DFT results

Compound; Symmetry; Case; Method; Remark; Workfunction [eV]
Zr2Ti2C3; C2/m; (010) facet, 6.5 Å thick layer; DFT-PBEsol; -; 3.23
Ti2W; I4/mmm; (110) facet, 13.5 Å thick layer; optB88-vdW; -; 4.71
Ir2InO6; P-31m; (11-20) surface, 7.7 Å film; DFT-PBEsol; doubtful; 5.70
Au2Al; -; (110)-oriented film, t ≈ 8 Å, outermost Al atoms replaced with In; DFT-PBEsol; -; 4.29
Sc2ZrN3; Immm; (001) facet, 14.3 Å thick layer; HSE12s; -; 2.26
Rh5Zn; P4/mmm; (101) facet, 5.2 Å thick layer; DFT-PBEsol; -; 4.80
NbMo4Cr; P4/mmm; (110) facet, 8.8 Å thick layer; DFT-HSE06; -; 4.67
HfFe4Ge2; P42/mnm; (100) facet, 6.9 Å thick layer; DFT-PBEsol; -; 4.57
WPtNi; I4mm; (100) facet, 6.8 Å thick layer; DFT-PBEsol; -; 4.86
Ti2TaNi2Al5; P4/mbm; (101) facet, 5.3 Å thick layer; DFT-PBEsol; -; 4.29
LaCoPdP2; P4/nmm; (110) facet, 4.1 Å thick layer; DFT-PBEsol; -; 3.46
SrSn2Ge2; -; (11-20)-oriented film, film thickness ~10 Å, plane indexed on the ordered lattice, Pb replacing the outermost Sn atoms; DFT-r2SCAN; -; 3.73
SrRhSn; P4/nmm; (100) facet, 11.2 Å thick layer; HSEsol; -; 3.17
BaMgAuAg; R3m; (11-20) facet, 7.1 Å thick layer; DFT-r2SCAN; -; 3.02
Ir4CuAl5; P4/mmm; (110) facet, 4.2 Å thick layer; DFT-PBEsol; -; 5.00
Ba2Sr6Ca; C2/m; (100) facet, 18.7 Å thick layer; DFT-HSE06; -; 2.46